{"formula": "RuAl₃Co₂", "sg": "P3m1", "xc": "PBEsol+DMFT", "maximum dynamically screened moment of a d shell in the paramagnetic state [μB]": 1.052, "largest unscreened (instantaneous) d-shell local moment [μB]": 1.716, "effective mass enhancement": 2.190}
{"formula": "Ir₂Co₇Ni", "sg": "P3m1", "case": "at 10 GPa", "xc": "PBEsol+DMFT", "maximum dynamically screened moment of a d shell in the paramagnetic state [μB]": 0.784, "largest unscreened (instantaneous) d-shell local moment [μB]": 1.611, "effective mass enhancement": 1.983}
{"formula": "PtAu2Fe4", "sg": "Cmmm", "xc": "PBEsol+DMFT", "maximum dynamically screened moment of a d shell in the paramagnetic state [μB]": 2.306, "largest unscreened (instantaneous) d-shell local moment [μB]": 2.623}
{"formula": "A15 Nb₃Sn", "case": "biaxial ε∥ = -2%, (110) plane", "xc": "PBEsol+DMFT", "maximum dynamically screened moment of a d shell in the paramagnetic state [μB]": 0.154, "largest unscreened (instantaneous) d-shell local moment [μB]": 1.743, "effective mass enhancement": 1.124}
{"formula": "Ti4InN2S", "sg": "P-6m2", "case": "-2.4% biaxial strain in the (11-20) plane", "xc": "PBEsol+DMFT", "maximum dynamically screened moment of a d shell in the paramagnetic state [μB]": 0.102, "largest unscreened (instantaneous) d-shell local moment [μB]": 1.554, "effective mass enhancement": 1.192}
{"formula": "Ti₃TaMg₂C₂", "sg": "P3m1", "xc": "PBEsol+DMFT", "maximum dynamically screened moment of a d shell in the paramagnetic state [μB]": 0.156, "largest unscreened (instantaneous) d-shell local moment [μB]": 1.589, "effective mass enhancement": 1.100}
{"formula": "Ti₂SiCrC₄", "sg": "P3m1", "xc": "PBEsol+DMFT", "maximum dynamically screened moment of a d shell in the paramagnetic state [μB]": 1.201, "largest unscreened (instantaneous) d-shell local moment [μB]": 2.151}
{"formula": "VFeNi₄", "sg": "Cmmm", "xc": "PBEsol+DMFT", "maximum dynamically screened moment of a d shell in the paramagnetic state [μB]": 0.939, "largest unscreened (instantaneous) d-shell local moment [μB]": 1.979, "effective mass enhancement": 1.877}
{"formula": "SrCuTeO6", "sg": "P-31c", "case": "+0.8% biaxial strain in the (0001) plane", "xc": "PBEsol+DMFT", "maximum dynamically screened moment of a d shell in the paramagnetic state [μB]": 0.270, "largest unscreened (instantaneous) d-shell local moment [μB]": 0.981, "effective mass enhancement": 1.277}
{"formula": "güggenite (MgCu₂O₃)", "case": "ε_[100] = -1%, uniaxial", "xc": "PBEsol+DMFT", "maximum dynamically screened moment of a d shell in the paramagnetic state [μB]": 0.852, "largest unscreened (instantaneous) d-shell local moment [μB]": 0.937}
{"formula": "FeCo2B", "sg": "Pnma", "case": "-1% biaxial strain in the (100) plane", "xc": "PBEsol+DMFT", "maximum dynamically screened moment of a d shell in the paramagnetic state [μB]": 1.579, "largest unscreened (instantaneous) d-shell local moment [μB]": 2.237, "effective mass enhancement": 2.526}
{"formula": "Sc₃CoRh₂Pt₆", "sg": "C2/m", "case": "-3.6% (001) biaxial strain, out-of-plane dimension fixed", "xc": "PBEsol+DMFT", "maximum dynamically screened moment of a d shell in the paramagnetic state [μB]": 1.176, "largest unscreened (instantaneous) d-shell local moment [μB]": 1.705, "effective mass enhancement": 1.694}
{"formula": "Mg₆MnAs₂", "sg": "P-62m", "case": "ordered, space group P-62m, 50% unlike pairs", "xc": "PBEsol+DMFT", "maximum dynamically screened moment of a d shell in the paramagnetic state [μB]": 3.101, "largest unscreened (instantaneous) d-shell local moment [μB]": 3.228}
{"formula": "VAu", "sg": "P4/mmm", "xc": "PBEsol+DMFT", "maximum dynamically screened moment of a d shell in the paramagnetic state [μB]": 1.641, "largest unscreened (instantaneous) d-shell local moment [μB]": 2.492, "effective mass enhancement": 2.822}
{"formula": "Mn4NiIr3", "sg": "I4/mmm", "xc": "PBEsol+DMFT", "maximum dynamically screened moment of a d shell in the paramagnetic state [μB]": 3.526, "largest unscreened (instantaneous) d-shell local moment [μB]": 3.701}
{"formula": "TiMn₂Te₆", "sg": "C2/m", "case": "shear strain of +3% between the [010] and [001] directions", "xc": "PBEsol+DMFT", "maximum dynamically screened moment of a d shell in the paramagnetic state [μB]": 2.902, "largest unscreened (instantaneous) d-shell local moment [μB]": 3.179}
{"formula": "V6NO", "sg": "R-3", "xc": "PBEsol+DMFT", "maximum dynamically screened moment of a d shell in the paramagnetic state [μB]": 0.233, "largest unscreened (instantaneous) d-shell local moment [μB]": 1.883, "effective mass enhancement": 1.368}
{"formula": "VCo4Ga3", "sg": "Cmcm", "xc": "PBEsol+DMFT", "maximum dynamically screened moment of a d shell in the paramagnetic state [μB]": 0.351, "largest unscreened (instantaneous) d-shell local moment [μB]": 1.799, "effective mass enhancement": 1.637}
{"formula": "TiIn2AlO6", "sg": "R3", "case": "+1% biaxial strain in the (0001) plane", "xc": "PBEsol+DMFT", "maximum dynamically screened moment of a d shell in the paramagnetic state [μB]": 0.954, "largest unscreened (instantaneous) d-shell local moment [μB]": 1.335}
{"formula": "FeCoPd₂", "sg": "P3m1", "xc": "PBEsol+DMFT", "maximum dynamically screened moment of a d shell in the paramagnetic state [μB]": 2.487, "largest unscreened (instantaneous) d-shell local moment [μB]": 2.759}
{"formula": "NiAg2Mn2O6", "sg": "R3", "xc": "PBEsol+DMFT", "maximum dynamically screened moment of a d shell in the paramagnetic state [μB]": 2.952, "largest unscreened (instantaneous) d-shell local moment [μB]": 3.134}
{"formula": "Fe₂ZnSi", "sg": "P4/mmm", "case": "ε_[001] = +1.5%, uniaxial", "xc": "PBEsol+DMFT", "maximum dynamically screened moment of a d shell in the paramagnetic state [μB]": 0.541, "largest unscreened (instantaneous) d-shell local moment [μB]": 1.710, "effective mass enhancement": 1.676}
{"formula": "HfZr₃Co₄Pd₄In₄", "sg": "P-43m", "xc": "PBEsol+DMFT", "maximum dynamically screened moment of a d shell in the paramagnetic state [μB]": 1.052, "largest unscreened (instantaneous) d-shell local moment [μB]": 1.632, "effective mass enhancement": 2.932}
{"formula": "Ni₇Co", "sg": "R-3m", "xc": "PBEsol+DMFT", "maximum dynamically screened moment of a d shell in the paramagnetic state [μB]": 1.520, "largest unscreened (instantaneous) d-shell local moment [μB]": 1.820}